wurtzite zinc oxide [P6₃mc], As_O, defect conc. 1E20/cm³, zero charge, 1 unpaired e⁻, directional avg. by r2SCAN + T-matrix and Boltzmann transport (remark: this method missed its lab check; leaves out scattering by the defect's spin or reorientation) → κL (300 K, boundary MFP 20 nm) 8.37 W/m-K, κL (300 K, boundary MFP 100 nm) 13.5 W/m-K, κL (300 K, boundary MFP 1000 nm) 18.5 W/m-K
a single Ru adatom on Mg(0001) by transition-state theory on r2SCAN+rVV10 (remark: this method missed its lab check on barriers; the adatom is metastable, as it's lower once it enters or rearranges the surface; a lower route may have been missed; functionals disagree on its spin; the prefactor is assumed, and may be tenfold off; only a scale, as the barrier is under 3 kT) → site-exchange rate per path with a top-layer atom, 400 °C 1.3e+11 s⁻¹
ring fragment cyclo[CH(SiH)CHCHCHCH] adsorbed on the Si-terminated CoSi₂(111) facet by r2SCAN+rVV10//rev-vdW-DF2 (remark: the same calculation in rev-vdW-DF2 missed its lab check) → formation energy referenced to gas-phase SiH₄, CH₄ and H₂ 5.27 eV
an extra In atom in amorphous SiO2 of low density, charge +1, Fermi level at mid-gap, mean over cells' lowest sites by HSE06 on r2SCAN geometries (remark: not checked against measurements; the glass is a bond-switching model) → solution energy referenced to the isolated In atom -2.09 eV